DFT results

Crystal; Symmetry; System; Functional; Result; experiment
Hf2PtGa2; C2/m; -; HSE06; electronic density of states near the Fermi level (within about 0.4 eV) 0.497 states/eV per atom; -
Y3Zr2N4; P-3m1; neutral Zr-on-Y antisite (6-fold site), 36-atom cell; r2SCAN; electronic density of states near the Fermi level (within about 0.4 eV) 0.373 states/eV per atom; -
Ba2Ga3Al4Ge; P-4m2; neutral Ga self-interstitial, 40-atom cell; HSE03; electronic density of states near the Fermi level (within about 0.4 eV) 0.257 states/eV per atom; -
L12 FePd3; -; -; PBEsol; "electronic density of states near the Fermi level (within about 0.4 eV) 1.028 states/eV per atom; degree of spin polarisation around E_F -49.32 %; maximum site-projected spin moment 3.329 μ_B"; ordered moment = 2.86 μB (Cu3Au type, for Fe)